Relaxed structures from a DFT study of interstitial C at the 90° Shockley partial in Ge (Fd-3m)

They can include metastable forms and reference structures, such as a clean host or a free molecule. Learned potentials proposed many of the starting structures, and made any amorphous part.

The defect in the dipole's cell (CGe576, charge -1, net moment 1 μB), relaxed in r2SCAN:
577
Lattice="19.6782 -19.7375 0.0104 21.9969 19.7375 -0.0297 0 0 16.0607" pbc="T T T"
Ge 20.5 -16.858 0.024
Ge 22.781 -16.027 0.018
Ge 15.739 -13.553 0.017
Ge 22.686 -13.573 0.01
Ge 18.056 -12.733 0.016
Ge 24.963 -12.716 0.004
Ge 11.008 -10.296 0.019
Ge 18.021 -10.265 0.01
Ge 20.341 -9.451 0.004
Ge 20.367 -6.989 0.003
Ge 29.523 -6.343 -0.004
Ge 15.731 -6.154 0.001
Ge 22.688 -6.171 -0.005
Ge 8.609 -6.145 0.012
Ge 8.523 -3.669 0.001
Ge 15.832 -3.685 0
Ge 22.787 -3.711 -0.006
Ge 36.262 -3.727 0.026
Ge 3.819 -2.88 0.026
Ge 18.206 -2.876 -0.002
Ge 18.524 -0.424 0.006
Ge 38.192 -0.42 0.05
Ge 1.125 0.414 0.047
Ge 20.86 0.417 -0.011
Ge 28.212 2.736 -0.017
Ge 7.674 2.915 -0.004
Ge 21.161 2.87 -0.002
Ge 35.517 2.868 0.014
Ge 14.361 3.017 0.013
Ge 23.512 3.696 -0.004
Ge 37.83 3.715 -0.001
Ge 16.664 3.766 -0.002
Ge 30.673 6.018 0.023
Ge 16.722 6.203 -0.001
Ge 23.618 6.159 -0.003
Ge 33.006 6.937 -0.002
Ge 19.027 7.012 -0.006
Ge 25.963 6.965 0.002
Ge 25.985 9.436 -0.001
Ge 19.041 9.461 -0.001
Ge 28.319 10.25 0.01
Ge 14.449 10.267 0.01
Ge 21.346 10.285 -0.007
Ge 14.407 12.704 0.032
Ge 21.304 12.744 -0.006
Ge 28.288 12.731 -0.002
Ge 16.682 13.558 0.006
Ge 23.612 13.563 -0.007
Ge 23.511 16.024 -0.004
Ge 18.852 16.857 0.009
Ge 3.491 -0.416 0.09
Ge 7.948 0.447 0.076
Ge 35.818 0.397 0.066
Ge 30.669 3.484 0.052
Ge 13.923 0.641 0.272
Ge 11.604 0.649 1.306
C 30.692 -0.29 1.44
Ge 11.045 3.001 1.84
Ge 12.195 -6.08 1.945
Ge 12.231 -3.576 1.876
Ge 28.837 -0.597 1.854
Ge 8.716 7.063 1.934
Ge 17.046 -16.84 2.034
Ge 19.341 -16.011 2.032
Ge 19.235 -13.555 2.023
Ge 26.124 -13.531 1.997
Ge 14.552 -12.734 2.028
Ge 21.535 -12.736 2.016
Ge 14.526 -10.255 2.015
Ge 21.494 -10.282 2.011
Ge 28.373 -10.254 1.974
Ge 23.794 -9.457 2.007
Ge 30.693 -9.512 1.999
Ge 9.841 -9.436 2.028
Ge 16.859 -9.436 2.021
Ge 30.673 -7.098 2.003
Ge 16.883 -6.964 2.022
Ge 23.81 -7.011 2.003
Ge 9.842 -6.926 2.015
Ge 19.225 -6.159 2.015
Ge 26.115 -6.214 1.987
Ge 32.925 -6.199 2.042
Ge 26.184 -3.773 1.98
Ge 5.027 -3.691 2.038
Ge 19.328 -3.695 2.019
Ge 28.489 -3.031 1.975
Ge 21.674 -2.871 2.005
Ge 35.11 -2.878 2.035
Ge 7.349 -2.828 2.046
Ge 14.676 -2.815 1.986
Ge 21.944 -0.415 2.012
Ge 17.491 0.424 2.035
Ge 24.301 0.408 1.966
Ge 39.363 0.433 2.006
Ge 4.264 2.884 2.019
Ge 17.724 2.88 2.009
Ge 24.667 2.857 1.996
Ge 27.071 3.635 1.986
Ge 20.046 3.707 2.006
Ge 34.301 3.68 2.029
Ge 6.509 3.765 1.981
Ge 13.275 3.896 1.993
Ge 27.139 6.116 2
Ge 20.148 6.166 2.002
Ge 34.224 6.152 2.01
Ge 13.301 6.301 2.003
Ge 29.508 6.897 2.028
Ge 15.609 7.04 2.005
Ge 22.47 6.994 2.001
Ge 29.515 9.409 2.011
Ge 15.604 9.469 2.009
Ge 22.498 9.457 2.001
Ge 17.895 10.293 2.002
Ge 24.822 10.277 2.002
Ge 17.847 12.741 2.003
Ge 24.79 12.745 2.003
Ge 20.138 13.565 2.001
Ge 27.111 13.577 2.004
Ge 20.031 16.017 2.001
Ge 22.315 16.85 1.999
Ge 22.008 19.313 2.01
Ge 32.864 -3.746 2.067
Ge 34.556 -0.451 2.05
Ge 15.176 -0.385 2.081
Ge 4.665 0.433 2.097
Ge 31.965 2.806 2.104
Ge 7.08 -0.357 2.201
Ge 32.072 0.363 2.573
Ge 11.74 -0.357 3.611
Ge 11.127 -2.764 3.911
Ge 25.44 -0.433 3.944
Ge 27.804 0.34 3.878
Ge 35.885 0.414 3.933
Ge 9.889 3.851 3.862
Ge 9.875 6.274 3.917
Ge 20.514 -16.848 4.04
Ge 22.792 -16.01 4.036
Ge 15.752 -13.551 4.033
Ge 22.692 -13.56 4.025
Ge 18.067 -12.73 4.032
Ge 24.979 -12.73 4.016
Ge 11.01 -10.289 4.037
Ge 18.031 -10.266 4.025
Ge 24.938 -10.287 4.011
Ge 20.35 -9.45 4.02
Ge 27.23 -9.469 3.991
Ge 13.34 -9.416 4.014
Ge 20.379 -6.989 4.017
Ge 27.228 -7.042 3.999
Ge 13.35 -6.915 3.99
Ge 29.539 -6.309 4.002
Ge 22.698 -6.162 4.011
Ge 8.679 -6.055 4.033
Ge 15.713 -6.124 4.028
Ge 29.545 -3.904 3.994
Ge 22.804 -3.703 4.006
Ge 36.284 -3.729 4.019
Ge 15.786 -3.644 4.035
Ge 8.665 -3.534 4.026
Ge 3.791 -2.889 4.035
Ge 18.18 -2.86 4.027
Ge 25.13 -2.887 3.989
Ge 3.467 -0.424 4.045
Ge 38.243 -0.413 3.991
Ge 1.139 0.425 4.025
Ge 20.851 0.421 4.041
Ge 28.233 2.787 3.998
Ge 14.298 2.906 3.977
Ge 21.169 2.874 4.012
Ge 35.546 2.877 4.023
Ge 7.622 3.014 4.016
Ge 16.61 3.711 4.011
Ge 23.522 3.7 3.999
Ge 37.852 3.722 4.017
Ge 16.701 6.165 4.008
Ge 23.626 6.167 4.004
Ge 33.014 6.945 4.022
Ge 19.01 6.989 4.006
Ge 25.974 6.976 3.999
Ge 12.165 7.064 4.01
Ge 19.032 9.443 4.003
Ge 12.154 9.48 4.015
Ge 26.003 9.456 4.005
Ge 14.454 10.277 4.009
Ge 21.337 10.272 4.008
Ge 28.343 10.288 4.007
Ge 14.419 12.71 4.016
Ge 21.297 12.731 4.007
Ge 28.336 12.787 4.004
Ge 16.695 13.559 4.008
Ge 23.601 13.554 4.007
Ge 23.493 16.013 4.004
Ge 18.872 16.859 4.002
Ge 31.765 -2.978 4.142
Ge 18.487 -0.407 4.091
Ge 14.036 0.445 4.062
Ge 30.691 3.531 4.1
Ge 30.673 6.051 4.061
Ge 8.047 0.626 4.304
Ge 31.31 -0.623 4.773
Ge 10.357 0.638 5.346
Ge 28.961 -0.62 5.769
Ge 10.924 2.979 5.87
Ge 19.236 -13.557 6.043
Ge 26.125 -13.512 6.038
Ge 14.563 -12.727 6.038
Ge 21.538 -12.735 6.037
Ge 14.531 -10.251 6.02
Ge 21.499 -10.277 6.03
Ge 28.386 -10.26 5.993
Ge 23.801 -9.451 6.019
Ge 30.686 -9.463 6.026
Ge 9.836 -9.436 6.042
Ge 16.864 -9.437 6.029
Ge 16.892 -6.969 6.023
Ge 23.821 -7.001 6.019
Ge 30.679 -7.042 6.03
Ge 9.839 -6.932 6.039
Ge 19.233 -6.16 6.023
Ge 26.127 -6.194 6.007
Ge 12.188 -6.085 6.013
Ge 26.192 -3.753 6.006
Ge 5.008 -3.713 6.032
Ge 19.344 -3.699 6.02
Ge 12.216 -3.583 5.988
Ge 28.502 -3.007 5.988
Ge 21.692 -2.869 6.014
Ge 35.167 -2.9 6.031
Ge 7.309 -2.824 6.022
Ge 22.011 -0.417 6.012
Ge 34.971 -0.422 6.005
Ge 24.362 0.411 5.971
Ge 39.383 0.425 5.999
Ge 4.27 2.899 6.034
Ge 17.711 2.874 6.023
Ge 24.665 2.866 6.001
Ge 13.236 3.738 5.994
Ge 20.043 3.702 6.016
Ge 27.051 3.659 5.989
Ge 34.334 3.683 6.048
Ge 6.521 3.79 6.044
Ge 27.126 6.136 6.007
Ge 13.271 6.182 5.999
Ge 20.146 6.164 6.015
Ge 34.242 6.156 6.027
Ge 8.734 7.045 5.952
Ge 15.574 6.997 6.009
Ge 22.472 6.984 6.013
Ge 29.48 6.951 6.029
Ge 15.589 9.44 6.011
Ge 22.497 9.447 6.014
Ge 29.501 9.443 6.02
Ge 17.889 10.263 6.007
Ge 24.821 10.264 6.013
Ge 17.853 12.709 6.001
Ge 24.783 12.731 6.012
Ge 20.138 13.56 6.012
Ge 27.102 13.558 6.011
Ge 20.042 16.018 6.008
Ge 22.327 16.853 6.014
Ge 22.055 19.324 6.015
Ge 17.042 -16.849 6.058
Ge 19.339 -16.018 6.053
Ge 32.977 -6.257 6.054
Ge 32.947 -3.835 6.082
Ge 14.629 -2.812 6.067
Ge 6.798 -0.386 6.132
Ge 4.495 0.431 6.077
Ge 17.318 0.431 6.099
Ge 32.023 2.785 6.134
Ge 14.892 -0.345 6.205
Ge 32.697 0.381 6.453
Ge 10.22 -0.391 7.626
Ge 10.843 -2.802 7.919
Ge 27.922 0.34 7.861
Ge 9.89 3.838 7.91
Ge 22.701 -13.556 8.043
Ge 24.979 -12.691 8.037
Ge 18.025 -10.263 8.042
Ge 24.951 -10.248 8.03
Ge 13.345 -9.447 8.029
Ge 20.347 -9.444 8.037
Ge 27.251 -9.431 8
Ge 13.376 -6.959 8.003
Ge 20.376 -6.982 8.035
Ge 27.271 -6.99 8.014
Ge 15.73 -6.153 8.032
Ge 22.7 -6.158 8.028
Ge 29.579 -6.191 8.032
Ge 8.604 -6.142 8.043
Ge 36.321 -3.789 8.008
Ge 8.518 -3.666 8.033
Ge 15.834 -3.684 8.031
Ge 22.807 -3.696 8.026
Ge 29.616 -3.743 8.037
Ge 18.208 -2.873 8.028
Ge 25.14 -2.874 8.014
Ge 18.543 -0.421 8.033
Ge 25.511 -0.428 7.95
Ge 38.353 -0.428 8.032
Ge 20.891 0.417 8.013
Ge 36.051 0.381 8.015
Ge 28.218 2.805 7.983
Ge 7.672 2.914 8.027
Ge 21.17 2.872 8.023
Ge 14.362 3.014 8.041
Ge 30.63 3.596 8.041
Ge 23.525 3.69 8.018
Ge 37.838 3.715 8.043
Ge 16.663 3.769 8.024
Ge 30.654 6.094 8.028
Ge 16.722 6.206 8.02
Ge 23.62 6.155 8.022
Ge 9.866 6.259 7.96
Ge 33.002 6.944 8.025
Ge 12.166 7.031 7.999
Ge 19.027 7.014 8.021
Ge 25.966 6.958 8.023
Ge 25.983 9.432 8.024
Ge 12.16 9.451 8.002
Ge 19.042 9.464 8.022
Ge 14.462 10.243 8.026
Ge 21.348 10.284 8.021
Ge 28.315 10.254 8.032
Ge 14.437 12.67 8.043
Ge 21.306 12.741 8.021
Ge 28.283 12.734 8.025
Ge 16.716 13.513 8.01
Ge 23.612 13.562 8.023
Ge 23.511 16.022 8.024
Ge 18.893 16.839 8.021
Ge 20.515 -16.851 8.061
Ge 22.793 -16.015 8.052
Ge 15.743 -13.557 8.052
Ge 18.06 -12.73 8.05
Ge 11.008 -10.289 8.051
Ge 31.932 -2.99 8.133
Ge 3.819 -2.882 8.057
Ge 3.5 -0.416 8.127
Ge 1.143 0.419 8.09
Ge 7.94 0.446 8.109
Ge 35.54 2.824 8.057
Ge 13.917 0.639 8.301
Ge 32.525 -0.653 8.664
Ge 11.601 0.648 9.335
Ge 34.778 -0.637 9.827
Ge 12.229 -3.574 9.905
Ge 11.044 2.999 9.87
Ge 26.126 -13.531 10.028
Ge 21.541 -12.729 10.047
Ge 14.503 -10.292 10.044
Ge 21.505 -10.271 10.041
Ge 28.375 -10.254 10.003
Ge 30.689 -9.506 10.017
Ge 23.807 -9.436 10.038
Ge 30.68 -7.089 10.019
Ge 23.835 -6.983 10.034
Ge 9.839 -6.924 10.044
Ge 19.219 -6.165 10.044
Ge 26.144 -6.164 10.022
Ge 12.193 -6.079 9.975
Ge 19.328 -3.697 10.046
Ge 26.24 -3.709 10.025
Ge 35.222 -3.028 10.04
Ge 21.678 -2.869 10.033
Ge 14.675 -2.813 10.015
Ge 21.991 -0.416 10.028
Ge 28.779 -0.434 9.997
Ge 24.38 0.399 9.993
Ge 17.727 2.886 10.036
Ge 24.675 2.855 10.024
Ge 34.176 3.535 10.039
Ge 27.07 3.629 10.026
Ge 20.053 3.71 10.034
Ge 6.51 3.764 10.014
Ge 13.276 3.892 10.021
Ge 27.137 6.115 10.028
Ge 34.163 6.058 10.03
Ge 20.149 6.17 10.032
Ge 13.304 6.295 10.029
Ge 15.613 7.029 10.031
Ge 22.474 6.99 10.031
Ge 8.716 7.062 9.963
Ge 29.506 9.427 10.04
Ge 15.614 9.453 10.033
Ge 22.497 9.455 10.033
Ge 17.902 10.285 10.033
Ge 24.822 10.27 10.033
Ge 17.858 12.729 10.036
Ge 24.786 12.74 10.035
Ge 20.145 13.558 10.033
Ge 27.109 13.571 10.038
Ge 20.041 16.008 10.033
Ge 22.321 16.847 10.033
Ge 17.053 -16.85 10.07
Ge 19.345 -16.012 10.067
Ge 19.24 -13.554 10.055
Ge 14.507 -12.789 10.055
Ge 16.841 -9.458 10.051
Ge 9.836 -9.432 10.058
Ge 16.874 -6.978 10.051
Ge 32.975 -6.319 10.083
Ge 32.973 -3.909 10.114
Ge 5.021 -3.695 10.073
Ge 28.553 -2.903 10.051
Ge 7.344 -2.829 10.08
Ge 15.179 -0.383 10.106
Ge 4.657 0.43 10.14
Ge 17.495 0.428 10.056
Ge 39.379 0.423 10.059
Ge 31.71 2.78 10.107
Ge 4.266 2.884 10.053
Ge 29.493 6.926 10.056
Ge 22.02 19.311 10.055
Ge 7.074 -0.359 10.238
Ge 31.086 0.378 10.262
Ge 11.742 -0.357 11.639
Ge 11.126 -2.764 11.941
Ge 35.76 0.348 11.932
Ge 9.888 3.847 11.89
Ge 9.874 6.268 11.944
Ge 24.978 -12.731 12.045
Ge 24.938 -10.287 12.04
Ge 20.342 -9.458 12.047
Ge 27.23 -9.467 12.018
Ge 13.333 -9.423 12.041
Ge 20.375 -6.995 12.044
Ge 27.232 -7.038 12.027
Ge 13.348 -6.919 12.016
Ge 29.542 -6.306 12.017
Ge 22.694 -6.163 12.039
Ge 29.584 -3.898 12.027
Ge 22.801 -3.704 12.034
Ge 25.122 -2.876 12.026
Ge 25.425 -0.424 12.044
Ge 38.17 -0.432 12.003
Ge 35.483 2.825 12.028
Ge 14.3 2.908 12.006
Ge 21.174 2.873 12.04
Ge 7.623 3.01 12.046
Ge 16.613 3.713 12.042
Ge 23.53 3.694 12.034
Ge 37.806 3.686 12.031
Ge 16.702 6.168 12.042
Ge 23.629 6.162 12.036
Ge 33 6.931 12.044
Ge 19.01 6.992 12.041
Ge 25.979 6.967 12.037
Ge 12.164 7.056 12.032
Ge 19.029 9.448 12.045
Ge 26.003 9.449 12.038
Ge 12.155 9.469 12.031
Ge 14.468 10.225 12.047
Ge 21.336 10.273 12.043
Ge 28.343 10.281 12.049
Ge 21.292 12.732 12.047
Ge 28.334 12.782 12.041
Ge 23.597 13.552 12.043
Ge 23.486 16.011 12.044
Ge 18.886 16.852 12.041
Ge 20.512 -16.853 12.075
Ge 22.791 -16.013 12.068
Ge 15.728 -13.582 12.057
Ge 22.691 -13.562 12.055
Ge 18.048 -12.749 12.057
Ge 11.006 -10.298 12.059
Ge 18.021 -10.281 12.052
Ge 8.677 -6.057 12.064
Ge 15.71 -6.127 12.056
Ge 36.319 -3.77 12.083
Ge 15.785 -3.645 12.061
Ge 8.663 -3.535 12.057
Ge 31.831 -3.015 12.088
Ge 3.786 -2.892 12.073
Ge 18.178 -2.86 12.053
Ge 3.453 -0.427 12.092
Ge 18.492 -0.406 12.107
Ge 27.791 0.331 12.103
Ge 1.116 0.418 12.085
Ge 14.039 0.446 12.088
Ge 20.861 0.419 12.053
Ge 28.18 2.79 12.074
Ge 30.6 3.592 12.141
Ge 30.646 6.086 12.093
Ge 14.447 12.64 12.066
Ge 16.708 13.525 12.055
Ge 8.051 0.622 12.336
Ge 31.312 -0.641 12.445
Ge 10.361 0.637 13.376
Ge 10.925 2.979 13.9
Ge 14.527 -10.257 14.046
Ge 28.378 -10.276 14.016
Ge 23.791 -9.462 14.046
Ge 30.682 -9.492 14.041
Ge 30.667 -7.08 14.04
Ge 23.81 -7.012 14.045
Ge 19.228 -6.165 14.05
Ge 26.113 -6.202 14.033
Ge 12.188 -6.088 14.041
Ge 26.179 -3.76 14.031
Ge 19.336 -3.704 14.046
Ge 12.217 -3.585 14.016
Ge 28.495 -3.063 14.027
Ge 21.68 -2.875 14.042
Ge 29.158 -0.714 13.973
Ge 21.966 -0.421 14.049
Ge 24.293 0.412 14.029
Ge 13.237 3.74 14.024
Ge 20.044 3.699 14.046
Ge 13.27 6.185 14.029
Ge 20.146 6.162 14.047
Ge 34.232 6.153 14.049
Ge 8.73 7.033 13.978
Ge 22.473 6.982 14.045
Ge 22.497 9.446 14.047
Ge 24.821 10.261 14.046
Ge 24.783 12.729 14.045
Ge 27.103 13.555 14.046
Ge 17.013 -16.86 14.076
Ge 19.318 -16.031 14.075
Ge 19.223 -13.569 14.068
Ge 26.121 -13.52 14.066
Ge 14.555 -12.734 14.062
Ge 21.527 -12.746 14.063
Ge 21.489 -10.287 14.057
Ge 9.837 -9.444 14.07
Ge 16.86 -9.443 14.056
Ge 16.888 -6.974 14.051
Ge 9.84 -6.938 14.067
Ge 32.967 -6.302 14.066
Ge 32.925 -3.892 14.064
Ge 5.008 -3.716 14.065
Ge 35.131 -2.931 14.066
Ge 7.31 -2.826 14.054
Ge 14.63 -2.812 14.096
Ge 34.868 -0.468 14.054
Ge 4.499 0.428 14.109
Ge 17.321 0.431 14.123
Ge 39.266 0.405 14.055
Ge 31.986 2.803 14.097
Ge 4.269 2.894 14.064
Ge 17.71 2.875 14.054
Ge 24.653 2.862 14.052
Ge 27.041 3.66 14.07
Ge 34.305 3.682 14.058
Ge 6.52 3.785 14.073
Ge 27.124 6.133 14.059
Ge 29.484 6.931 14.094
Ge 15.576 6.992 14.052
Ge 15.588 9.434 14.065
Ge 29.504 9.429 14.066
Ge 17.884 10.268 14.056
Ge 17.843 12.719 14.067
Ge 20.129 13.566 14.055
Ge 20.028 16.026 14.062
Ge 22.315 16.853 14.057
Ge 21.981 19.316 14.061
Ge 6.801 -0.388 14.164
Ge 14.895 -0.345 14.23
Ge 32.602 0.405 14.198
Ge 31.118 -0.764 15.712
Ge 10.227 -0.391 15.655
Ge 10.847 -2.803 15.948
Ge 27.786 0.275 15.882
Ge 9.891 3.839 15.941
Ge 27.22 -9.485 16.025
Ge 27.213 -7.062 16.036
Ge 13.375 -6.961 16.031
Ge 29.531 -3.947 16.042
Ge 31.777 -3.089 16.035
Ge 25.107 -2.888 16.04
Ge 25.407 -0.435 16.013
Ge 9.866 6.261 15.991
Ge 12.165 7.034 16.031
Ge 12.154 9.454 16.034
Ge 24.924 -10.282 16.058
Ge 13.346 -9.448 16.057
